Q: What does r2SCAN give for CsBrF2 (Pnnm, #58) (biaxially strained by +0.5% in the (010) plane)?
A: The longest distance from F to its first shell of neighbours is 1.973 Å and the strain normal to the (010) plane is -0.422 %.

Q: What does r2SCAN+D3(BJ) give for SbNS2F6 (C2/m, #12)?
A: The longest distance from F to its first shell of neighbours is 1.897 Å.